Computed values

Q: What does r2SCAN give for Al2AsSb (P3m1)?
A: The effective mass of electrons is 0.13 m_0.

Task: estimate the HSE06 result for TaVSn$_2$ (I4mm) (under an applied pressure of 2 GPa).
Answer: computed energy gap 0.0 eV

Task: estimate the PBEsol result for BaMg$_2$Pt (R3m).
Answer: C13 21.20 GPa, C33 48.24 GPa, C44 10.49 GPa, directionally averaged bare plasma frequency 3.981 eV, ω$_p$ (basal plane) 4.405 eV and c-axis Drude plasma frequency 2.953 eV

Q: What does optB88-vdW give for ordered Sn$_{0.4}$Ge$_{0.6}$ (Imm2)?
A: The average volume per atom is 30 Å³ per atom.

Q: What does PBEsol give for Bi$_7$Sb (R3m)?
A: The average volume per atom is 34 Å³ per atom.

Q: What does LDA give for CoCu$_7$ (Fmmm)?
A: The net magnetization is 0.0 μ_B/atom.

Task: estimate the optB88-vdW result for MgHg$_4$SeTe$_4$ (R3m).
Answer: computed energy gap 0.0 eV

Q: What does HISS give for CdHg$_2$STe$_2$ (C222)?
A: The computed energy gap is 0.0 eV.

Task: estimate the PET-MAD-S 1.6+D3(BJ) (machine-learned potential) result for Zr$_3$S$_5$Se (Cm).
Answer: softest optical mode frequency at q = 0 (negative if unstable) 63.29 cm^-1

Q: What does rMGGAC give for GaBNAs (P$\bar{6}$m2)?
A: The computed energy gap is 0.5 eV.

Task: estimate the r2SCAN result for Hf$_4$CoAg (P4/mmm).
Answer: net magnetization 0.2 μ_B/atom

Task: estimate the AM05 result for NaLi$_2$BiBr$_6$ (R$\bar{3}$) (biaxially strained by +2.25% in the (0001) plane).
Answer: computed energy gap 3.3 eV